DFT results

Co2Ni9As [P4/mmm], -0.8% biaxial strain in the (001) plane by PBEsol => length of lattice vector a 3.459 angstrom, c-axis lattice parameter 10.59 angstrom, ρ 9.450 g/cm^3, mean nearest-neighbour distance 2.446 angstrom, minimum distance from Co to its nearest neighbors 2.446 angstrom, maximum distance from Co to its first-shell neighbors 2.452 angstrom
Y3ScGeBiTe2 [Pm] by r²SCAN => length of lattice vector a 7.457 angstrom, b lattice parameter 4.286 angstrom, c-axis lattice parameter 7.457 angstrom, ρ 6.246 g/cm^3, mean nearest-neighbour distance 2.933 angstrom, interaxial angle β in the conventional cell 108.8 °